According to r2SCAN meta-GGA, AgMg₆Zn (I4/mmm) has a density ρ of 3.289 g cm⁻³, an average nearest-neighbour interatomic distance of 2.909 Å, a unit-cell edge length a of 4.647 Å, a unit-cell edge length c of 14.92 Å and a mean bond length between the Ag site and its 8 nearest neighbours of 2.834 Å.
According to r2SCAN meta-GGA, As₆B₂GaIn₃ (P3m1) has a density ρ of 5.452 g cm⁻³, an average nearest-neighbour interatomic distance of 2.351 Å, a unit-cell edge length a of 3.963 Å, a unit-cell edge length c of 19.83 Å and a mean bond length between the B site and its 4 nearest neighbours of 2.294 Å.